Compound & Symmetry & Method & Lowest optical phonon at the zone centre (negative if imaginary) [cm⁻¹] & Mean electronic relative permittivity & Long-wavelength refractive index (mean over directions) & Birefringence (extraordinary less ordinary index) \\
\hline
GeO3Sn & Pm-3m & PBEsol & -240.5 & 7.413 & 2.723 & 0.000 \\